r2SCAN predicts that Fe₃Sc [R-3m, no. 166] has an incompressibility of 122 GPa.
r2SCAN+rVV10 gives K₂Te₃U [C2/m, no. 12] an incompressibility of 26 GPa.
r2SCAN predicts that Al₂Ga₄Sc₃ [C2/m, no. 12] has an incompressibility of 90 GPa.
r2SCAN+U+rVV10 predicts that Ca₃Cl₂Fe₂O₅ [I4/mmm, no. 139] has an incompressibility of 86 GPa.
r2SCAN gives Al₆Fe₆Zr [Immm, no. 71] an incompressibility of 126 GPa.
r2SCAN predicts that Sc₃Zn [Immm, no. 71] has an incompressibility of 65 GPa.
r2SCAN predicts that B₃Ir₂ [C2/m, no. 12] has an incompressibility of 243 GPa.
r2SCAN predicts that K₂O₆PtTl₂ [C2/m, no. 12] has an incompressibility of 71 GPa.
r2SCAN predicts that NiPdV [C2/m, no. 12] has an incompressibility of 198 GPa.
r2SCAN gives ScY [Pmma, no. 51] an incompressibility of 47 GPa.
r2SCAN+rVV10 gives CdCs₂Sb₂Sr [Pmc2₁, no. 26] an incompressibility of 23 GPa.
r2SCAN gives La4In3Sn [Pmm2] an incompressibility of 51 GPa.
r2SCAN+rVV10 gives Be₂CuGaTe₄ [I-42m, no. 121] an incompressibility of 60 GPa.
r2SCAN gives AlHf₃Sb₂Zr₃ [P-62m, no. 189] an incompressibility of 118 GPa.
r2SCAN gives Dy2AuAl6Si4 [R-3m] an incompressibility of 91 GPa.
r2SCAN predicts that AlCa₂Na₅O₁₆P₄ [Cc, no. 9] has an incompressibility of 58 GPa.
r2SCAN+rVV10 gives C₁₂H₈IN₃ [P-1, no. 2] an incompressibility of 13 GPa.
r2SCAN predicts that CaAl₂S₄ (calcium thioaluminate) [Fddd, no. 70] has an incompressibility of 48 GPa.
r2SCAN predicts that GaMg₄Sn [P4/mmm, no. 123] has an incompressibility of 45 GPa.
r2SCAN predicts that Ba₃O₉W₂ [R-3c, no. 167] has an incompressibility of 77 GPa.
r2SCAN gives TiTaMnRu [F-43m] an incompressibility of 241 GPa.
r2SCAN gives CoFeGa₂Ir₂Ti₂ [P-4m2, no. 115] an incompressibility of 221 GPa.
r2SCAN gives Rh2PdZn4 [I4/mmm] an incompressibility of 154 GPa.
r2SCAN predicts that LaNi₄Sn₁₂ [Im-3, no. 204] has an incompressibility of 80 GPa.
r2SCAN predicts that TaNbW2B4 [Pmm2] has an incompressibility of 322 GPa.
r2SCAN+rVV10 gives LaSe₄SrY₂ [P2/m, no. 10] an incompressibility of 73 GPa.
r2SCAN gives BaGa₃LaO₇ [Cmm2, no. 35] an incompressibility of 105 GPa.
r2SCAN+U gives Ni₃O₂₄P₆Sb₂Ti [R3, no. 146] an incompressibility of 101 GPa.
r2SCAN gives Ba₁₂Pd₆Sn [Im-3, no. 204] an incompressibility of 18 GPa.
r2SCAN predicts that GdPt [Pnma, no. 62] has an incompressibility of 108 GPa.
r2SCAN gives BHfIrRu₂ [P4/mmm, no. 123] an incompressibility of 272 GPa.
r2SCAN+rVV10 predicts that C14H12F12I2N2 [P-1] has an incompressibility of 13 GPa.